Calculations on CuGa4AlTe8 [P-42m] with r2SCAN+rVV10 and r2SCAN yield a largest shear thickness coupling k2 of 0.1 %, a largest clamped film e31f of 0.06 C/m² and a largest harvesting figure of 0.03 GPa. Calculations on SrTeSe2 [Pmn21] with r2SCAN+rVV10 and r2SCAN yield a largest shear thickness coupling k2 of 5.9 %, a largest clamped film e31f of 1.15 C/m² and a largest harvesting figure of 6.1 GPa.